When Ag₄Br₃Cl [No. 221] is calculated with PBEsol (remark: doubtful: it includes the strain energy of another functional's geometry), the energy of mixing ΔE_mix (reference states: AgBr and AgCl, both in space group Fm3̄m) is 4.193 meV/atom.